At the DFT-HSE06 level, a Cu substitutional on Hf (CuHf) in monoclinic hafnium oxide (spin magnetic moments of 1 and 2 μB in charge states 0 and -1, respectively, metastable in charge state -1) (remark: the same atoms are lower as another defect; such energies were too low in their lab check) shows a vertical PL energy, conduction band electron captured by the defect at q = 0 of 3.32 eV and a vertical defect-to-conduction-band transition energy, initial charge -1 of 5.56 eV.